AgInS₂ (R3̄m); r2SCAN, of the electrons alone, at long wavelengths; birefringence magnitude: 0.008; n: 3.073 [experimental value: AgInS2 (chalcopyrite, I-42d): refractive index = 2.5]
InSi₂P (Pmn2₁); r2SCAN, of the electrons alone, at long wavelengths; birefringence magnitude: 0.171; n: 3.335
TiTaO₃N (P2₁/c); r2SCANh, of the electrons alone, at long wavelengths; birefringence magnitude: 0.124; n: 2.648
GdB3O6 (C2/m); HSE06, on the structure from r2SCAN, of the electrons alone, at long wavelengths; birefringence magnitude: 0.136; n: 1.651